First-principles data

Task: estimate the r²SCAN result for CsKLiGaF6 (No. 166).
Answer: volume 14.0 A^3/atom